Calculated properties

Formula  Space group  System  Method  Remark  Result  experiment
ZrTiPd  No. 129  (001)-plane biaxial strain: -1.6%  EAM (force field)  doubtful: it relaxed to a cell whose proportions differ from the given one's by over 8%  lowest ω_opt(Γ) (< 0 if imaginary) 86.47 cm-1  -
RbCdYBr5Cl  No. 1  -1% uniaxial strain parallel to [001]  DFT-PBEsol  -  volume per atom 35.9 Å³ per atom  -
Mg2Al2S3Te2  P-3m1  -  DFT (LDA)  -  calculated smallest direct gap 2.744 eV  -
Ir4P4Te3S  No. 146  +3% biaxial strain in (0001), no Poisson relaxation  HISS  -  calculated energy band gap 2.11 eV  -
Sr2Ag3In  No. 8  2 GPa  DFT-HSE06  -  volume per atom 26.2 Å³ per atom  -
Sn2HfSiS2Se6  No. 8  -  r2SCAN+D3(BJ)  -  calculated energy band gap 0.57 eV  -
LaSbS2F2  No. 31  +2.25% biaxial strain in (001), no Poisson relaxation  DFT-PBEsol  -  elastic strain energy 8.170 meV/atom; ⟨σ_∥⟩ (tension positive) 2.896 GPa  -
Ba2SnO4  P21/m  at 4 GPa  DFT-r2SCAN  -  lattice parameter a 6.111 Å; lattice parameter b 6.107 Å; unit cell dimension c 7.482 Å; mass per unit volume 5.856 g cm⁻³; ⟨d_NN⟩ 2.122 Å; mean Ba-site bond distance (CN = 6) 2.755 Å  Ba2SnO4 (I4/mmm): density = 6.4 g/cm³ (nanostructure, experimental, nanocrystalline powder, hydrostatic in toluene)